α-quartz silica, lithium-boron pair (Li_i–B_Si), net charge 0, near-C2 geometry, strictly C1 by HSE06 at r2SCAN's lattice → interatomic distance d_B–O from the defect B, averaged over 2 adjacent O atoms 1.434 Å